Calculated properties

We ran LAK on r2SCAN geometries on an O atom (bonded to 4 In; 2.84 Å from the defect) at an O vacancy (charge +2; the missing O was bonded to 3 In and 1 Ga; nearest metals Ga at 2.0 Å, In at 2.3 Å, In at 2.4 Å, In at 2.9 Å and In at 3.5 Å) in amorphous indium gallium zinc oxide with an atomic ratio of In:Ga:Zn = 10:1:1 (remark: such values missed their lab check; a learned potential made the glass; includes a lasting rearrangement of the glass) and found that its oxygen-17 quadrupolar coupling C_Q is 1.67 MHz. We ran LAK on r2SCAN geometries on an O atom (bonded to 3 In and 1 Ga at 1.90 to 2.34 Å) in amorphous In-Ga-Zn oxide (In:Ga:Zn = 2:3:1) (defect-free, quenched sample 3) (remark: such values missed their lab check; a learned potential made the glass) and found that its oxygen-17 quadrupolar coupling C_Q is 2.44 MHz. We ran DFT (r2SCAN) on an O atom (bonded to 3 Ga; 2.83 Å from the defect) at an O vacancy with one H 2.5 Å away (charge -1; as H on metal; the missing O was bonded to 1 In and 2 Zn; the metals nearest to the vacant site are Zn at 1.2 Å, In at 1.9 Å, Zn at 2.8 Å, Ga at 3.1 Å and Ga at 3.4 Å) in amorphous InGaZnO4 of low density (5.24 g/cm³) (remark: such values missed their lab check; a learned potential made the glass; metals trap two of the electrons, and in HSE06 such forms are almost never as stable as charge +1) and found that its oxygen-17 quadrupolar coupling C_Q is 5.43 MHz and its EFG tensor asymmetry is 0.07. When an O atom (bonded to 2 In and 1 Ga at 1.85 to 2.25 Å) in amorphous In-Ga oxide (In:Ga = 3:1) (defect-free, quenched sample 5) is calculated with LAK on r2SCAN geometries (remark: such values missed their lab check; a learned potential made the glass), the oxygen-17 quadrupolar coupling C_Q is 4.61 MHz.